First-principles data

amorphous SiO2 with 4.1 OH per nm², etch step (*O)SiF3 + HF(g) + HF(g) → *OH + HF(g) + SiF4(g) (HF breaking the last Si-O back bond, with a second HF as the proton's relay; once the site has reacted with 2 HF), at a site where one Si atom starts bonded to F at 1.57, F at 1.57, F at 1.57, O at 1.59 Å, 1.45 nm² cell; r²SCAN+rVV10 (remark: one patch of a glass that a learned potential made; one site of one small amorphous model; the surface is metastable, as it has a lower form); ΔZPE of activation from the adsorbed state: -0.08 eV; zero-point energy correction to the transition-state energy, relative to the separated reactants: 0.07 eV; ZPE correction to the coadsorption energy of the two reactant molecules before reaction: 0.15 eV; zero-point correction to ΔE$_r$, non-interacting reactants to non-interacting products: 0.06 eV
dissociative ionization of gas-phase RuH(CO)$_4$ by electron impact to give Ru(CO)$_4$⁺ + H + 2e⁻; r²SCAN-D4//ωB97X-D3(BJ) (remark: not checked against measurements); thermochemical reaction threshold ΔE(0 K): 10.07 eV
Li–Re pair (neutral atoms, isolated), lowest-energy spin-unrestricted solution found; scalar-relativistic r²SCAN; expectation value of the S² operator with the atoms 0.9 Å apart: 1.00; expectation value of the S² operator with the atoms 1 Å apart: 1.00; expectation value of the S² operator with the atoms 1.1 Å apart: 2.04; expectation value of the S² operator with the atoms 1.2 Å apart: 2.07; expectation value of the S² operator with the atoms 1.3 Å apart: 2.16; expectation value of the S² operator with the atoms 1.4 Å apart: 2.35
cubic BN, interstitial chromium (Cr$_{\mathrm{i}}$); DD-RSH-CAM; d$_{NN}$(Cr–N) at q = +3: 1.85 Å; d$_{NN}$(Cr–B) at q = +2: 1.83 Å; d$_{NN}$(Cr–B) at q = +1: 1.78 Å; d$_{NN}$(Cr–B) at q = 0: 1.77 Å; d$_{NN}$(Cr–B) at q = -2: 1.81 Å
otherwise H-covered Si(001)-2×1, with its top layer of Ge, reaction AsHC(CH3)3* → AsH2* + CH2C(CH3)2(g) (β-hydride elimination; the group's β H atom goes to the As atom that bore the alkyl) at the two atoms of one dimer (Ge-AsHC(CH3)3 and Ge-H), 2.36 nm² cell; RPBE//r²SCAN+rVV10 (remark: not checked against measurements; a lower path may exist; a structure isn't fully relaxed); activation energy: 1.78 eV; E$_a$,rev (from adsorbed products): 1.27 eV
Si2N2O (Cmc21), Cu on Si's site, charge +1, spin 2, about C1 symmetry, nucleus: O with 1 Si at 1.61 Å and 1 Cu at 1.78 Å, 1.78 Å from the atom with the most spin; HSE (remark: the sign means little, as η is near 1); ¹⁷O quadrupole coupling constant: -3.10 MHz; η$_{EFG}$: 0.98
Cl–Si(100)(2×1) with one Si–Cl bond per dimer atom, C atom (in C3H6O2; bonded to 2 H and 2 C) of reacted EtCOOH (inserted into a surface Si-Si bond), surface coverage 0.85 nm⁻²; HSE06 ΔSCF on r²SCAN+rVV10 geometries (remark: not checked against measurements; other products may be lower); core-level C 1s binding-energy shift (relative to C bonded to 2 H and 2 C in gaseous EtCOOH): -1.23 eV
amorphous Ga$_2$O$_3$, Ga atom (with a share of the trapped electrons; neighbours O at 1.92, 1.95 and 1.97 Å; nearest metal Ga at 2.36 Å; 2.71 Å from the defect) at an O vacancy holding one H (charge -1; as H on metal; the missing O was bonded to 3 Ga; nearest metals Ga at 1.7 Å, Ga at 1.9 Å, Ga at 2.2 Å, Ga at 2.7 Å and Ga at 3.2 Å); r²SCAN (remark: such values missed their lab check; a learned potential made the glass; metals trap two of the electrons, and in HSE06 such forms are almost never as stable as charge +1; the sign means little, as η is near 1); gallium-71 quadrupolar coupling C_Q: 18.9 MHz; quadrupolar asymmetry: 0.93